A neutral vacancy on the Rb sublattice (V_Rb) (16-fold site) in orthorhombic Rb2NiAs2 [No. 63] (30-atom cell) was studied in DFT (r2SCAN), where its net spin magnetisation per cell equals 1 μ_B and its maximum local spin moment equals 0.301 μ_B. Au replacing Zn (Au_Zn) in monoclinic ZnN6 [No. 5] (25% Au) was studied in TASK, where its net spin magnetisation per cell equals 1 μ_B and its maximum local spin moment equals 0.413 μ_B. Within DFT (r2SCAN), Sb replacing Te (Sb_Te) in orthorhombic InBiTe [No. 62] (12.5% Sb) (remark: doubtful) is found to have a net spin magnetisation per cell of 0.333 μ_B and a maximum local spin moment of 0.070 μ_B. Within DFT (PBEsol), Tl substituting for Hg in HgZn2S2Se [P3m1] (1 in 4) (remark: doubtful: the moment doesn't fit the electron count, so bands are partly filled on this k-mesh) is found to have a net spin magnetisation per cell of 0.556 μ_B and a maximum local spin moment of 0.087 μ_B. Al replacing Si (Al_Si) in monoclinic CdSnSiO5 [No. 15] (1 in 4) was studied in BLYP, where its net spin magnetisation per cell equals 1 μ_B and its maximum local spin moment equals 0.201 μ_B. Within DFT (r2SCAN), Sn replacing As (Sn_As) (9-fold site) in monoclinic CsRb3Cu2As2 [No. 6] (12.5% Sn) is found to have a net spin magnetisation per cell of 1 μ_B and a maximum local spin moment of 0.140 μ_B. Within DFT (PBEsol), Zr replacing Sc (Zr_Sc) in cubic Fr2RbScF6 [No. 225] (1 in 4) (remark: doubtful) is found to have a net spin magnetisation per cell of 0.479 μ_B and a maximum local spin moment of 0.359 μ_B. A neutral vanadium self-interstitial in monoclinic BeV2O6 [No. 5] (36-atom cell) was studied in DFT (r2SCAN), where its net spin magnetisation per cell equals 5 μ_B. Ru substituting for S in GaS [R-3m] (1 in 14) was studied in rMS-RPBEl, where its net spin magnetisation per cell equals 2 μ_B and its maximum local spin moment equals 1.566 μ_B. A neutral vacancy on the Cl sublattice (V_Cl) in monoclinic Ba4As2ClI [No. 10] (32-atom cell) was studied in DFT (r2SCAN), where its net spin magnetisation per cell equals 1 μ_B and its maximum local spin moment equals 0.019 μ_B. Sc replacing Pt (Sc_Pt) in MgAgAs-type TiPtGe (1 in 8) was studied in MS0, where its net spin magnetisation per cell equals 3 μ_B and its maximum local spin moment equals 0.620 μ_B. Y replacing Ca (Y_Ca) in tetragonal CaCl2 (1 in 8) was studied in rMS-RPBEl, where its net spin magnetisation per cell equals 0.999 μ_B and its maximum local spin moment equals 0.634 μ_B.